First-principles data

formula, space group, case, method, result
Cs2SiH6, Fm-3m, +1% uniaxial strain along [001], r2SCAN meta-GGA, computed band gap 2.8 eV
TiRh₁₀Ge₅, "Pm, #6", -, HSE06 hybrid DFT, volume 14 Å³ per atom